{"compound": "Li2TaSbO6", "space_group": "P4/m", "method": "MACE-MPA-0 (machine-learned potential)", "bulk modulus B0 [GPa]": 147}